PET-OMat-S (machine-learned potential) gives the neutral point defect In$_{\mathrm{Ga}}$ in GaIn$_{3}$N$_{2}$As$_{2}$ (Cm) (48-atom cell, from the pure elements) an E$_{f}$ of 0.6 eV.